compound & space group & functional & μ_0M_s [T] & spin polarization of the density of states at the Fermi level [%] \\
\hline
AuFe$_{4}$Hf & F$\bar{4}$3m & r²SCAN & 1.28 & 9 \\